The Ti_Hf–Zr_Hf complex in monoclinic hafnium oxide (space group P21/c) (charge +1, spin 1/2, about C1 symmetry) was studied in PBEsol on HSE06 geometries, where its sum of Hf atomic spin populations equals -0.03 electrons, its sum of O atomic spin populations equals 1.07 electrons, its sum of Ti atomic spin populations equals -0.03 electrons and its sum of Zr atomic spin populations equals -0.01 electrons.